Calculated properties

MgHg₂Zn₃Te₆ (P3m1); HSE06; volume: 31.9 Å³ per atom